Simulation summary

Crystal	Theory	Remark	Result
cubic Li3Sb(100)/cubic GaSb(110) interface	r²SCAN+rVV10	-	work per unit area to separate the interface into two free surfaces 0.65 J/m^2; closest atomic contact across the interface 2.67 Å; interfacial dipole shift -1.95 eV
B2 TiTc(110)/cubic ZrIr3(110) interface	r²SCAN+rVV10	-	work per unit area to separate the interface into two free surfaces 5.52 J/m^2; closest atomic contact across the interface 2.40 Å; ΔΦ (TiTc relative to ZrIr3) -0.25 eV
hexagonal SrIn2P2(0001)/hexagonal MoTe2(0001) interface	r²SCAN+rVV10	-	work per unit area to separate the interface into two free surfaces 0.76 J/m^2; closest atomic contact across the interface 3.01 Å; interfacial dipole shift -0.05 eV
Pm-3n V3Sb(100) on P42/mnm SnO2(100)	r²SCAN+rVV10	this method failed a lab check: work of separation	work per unit area to separate the interface into two free surfaces 3.91 J/m^2
double perovskite Ca3WO6(010)/cubic SiGe(110) interface	r²SCAN+rVV10	-	work per unit area to separate the interface into two free surfaces 1.77 J/m^2; closest atomic contact across the interface 1.70 Å; interfacial dipole shift -1.91 eV
tetragonal FeNi(001)/orthorhombic FeB(001) interface	r²SCAN+rVV10	-	work per unit area to separate the interface into two free surfaces 4.90 J/m^2; closest atomic contact across the interface 2.08 Å; ΔΦ (FeNi relative to FeB) 0.07 eV
TiAl(101) in contact with β-gallia-structured Al2O3(100)	r²SCAN+rVV10	this method failed a lab check: a work of adhesion's change between two substrates	reversible work per unit area to separate the interface into two free surfaces 0.82 J/m^2; work of adhesion (capped at twice the metal surface energy) 0.82 J/m^2; contact angle θ 127 degrees
tetragonal AlInP2(100) [zincblende (110)]/monoclinic Li3TaO4(001) interface	r²SCAN+rVV10	-	work per unit area to separate the interface into two free surfaces 0.98 J/m^2; closest atomic contact across the interface 1.82 Å; interfacial dipole shift 1.69 eV